Crystal, Space group, Case, Theory, Remark, Result
In-Ga-O in the amorphous phase (In:Ga at. ratio 2:1), -, "O atom (of a hydroxyl; neighbours Ga at 1.95 Å (which has 4 O), In at 2.33 Å (6 O), In at 2.34 Å (6 O); H at 0.978 Å; 0.98 Å from the defect) at an O vacancy holding two H (charge +2; as one H on metal and a hydroxyl; the missing O was bonded to 4 In; nearest metals In at 2.1 Å, In at 2.2 Å, In at 2.5 Å, In at 2.6 Å and Ga at 3.6 Å)", LAK on r2SCAN geometries, such values missed their lab check; a learned potential made the glass, ¹⁷O C_Q -5.60 MHz; EFG tensor asymmetry 0.51
fluorinated (-111) surface of monoclinic ZrO2 with 18.0 F atoms per nm², -, "reaction Zr* + 4 F* + CH4(g) → Zr vacancy + ZrF3(CH3)(g) + HF(g) at a top Zr atom (originally bonded to 6 F; already out on the surface, 6.4 Å from its lattice site), in a rebuilt form of the surface, 1.33 nm² cell", rev-vdW-DF2//r2SCAN+rVV10, "r2SCAN+rVV10 missed its lab check on which materials etch; the surface has many rebuilt forms, and lower ones may exist; the surface is metastable, as it has a lower form", overall reaction energy per atom removed 4.34 eV
amorphous In-Zn oxide (In:Zn = 2:1), -, "O atom (bonded to 2 In and 2 Zn at 2.02 to 2.19 Å), defect-free, quenched sample 7", r2SCAN meta-GGA, such values missed their lab check; a learned potential made the glass, ¹⁷O C_Q -1.91 MHz; EFG tensor asymmetry 0.51
gaseous MoCl5(SMe2), -, name: pentachloro(dimethyl sulfide)molybdenum, G0W0@ωB97X-D3(BJ)//ωB97X-D3(BJ), not checked against measurements, "electron binding energy of occupied level 7, numbered downward from the highest with degenerate levels taken together 12.5 eV; electron binding energy of occupied level 8, numbered downward from the highest with degenerate levels taken together 12.8 eV; electron binding energy of occupied level 9, numbered downward from the highest with degenerate levels taken together 13.4 eV; electron binding energy of occupied level 10, numbered downward from the highest with degenerate levels taken together 13.5 eV; electron binding energy of occupied level 11, numbered downward from the highest with degenerate levels taken together 13.7 eV; electron binding energy of occupied level 12, numbered downward from the highest with degenerate levels taken together 13.9 eV"
cubic cobalt disilicide, Fm-3m, "random distribution of interstitial carbon, 2.9 per 100 lattice sites, begun near sites of Co, with those atoms pushed between the sites instead", GGA-PBEsol, -, d_min(C–C) 3.23 angstrom; minimum interatomic distance r_min for C-Co pairs 2.14 angstrom; minimum interatomic distance r_min for C-Si pairs 1.86 angstrom; d_min(Co–Co) 2.52 angstrom; minimum interatomic distance r_min for Co-Si pairs 2.13 angstrom; d_min(Si–Si) 2.36 angstrom
zinc-blende GaP, F-43m, "Si on Ga's site next to Si on Ga's site, charge +1, spin 1/2, about C2v symmetry, nucleus: Si with 4 P at 2.28 to 2.31 Å, part of the defect and with the most spin, mean of 2 alike", HSE06 hybrid DFT, -, atomic spin population (Voronoi partitioning) 0.169 electrons; l = 0 projected spin population in the atom's PAW sphere 0.036 electrons; p-projected spin magnetization within the atom's PAW sphere 0.035 electrons; N_d↑ − N_d↓ in the atom's PAW sphere 0.007 electrons
Ga-Zn-O in the amorphous phase (Ga:Zn at. ratio 5:1), -, "Ga atom (bonded to 5 O at 1.83 to 2.03 Å), defect-free, quenched sample 5", HSE06 on r2SCAN geometries, such values missed their lab check; a learned potential made the glass, ⁷¹Ga quadrupole coupling constant (C_Q) 18.5 MHz
a Ga dangling bond (backed by three N) near the interface of Al2O3 on Al0.25Ga0.75N(0001), -, "0.9 Å into the Al0.25Ga0.75N from interface 1, the Ga face, (0001), of Al0.25Ga0.75N against Al2O3, total charge 0, reaction: among the atoms of Ga-F + H2O, a step that breaks Ga-F, O-Al, Al-F and O-H and forms O-H, Al-O and Al-F", r2SCAN+rVV10, one path at one site in one model; the reactants have a lower arrangement; not checked against measurements, reaction energy -0.16 eV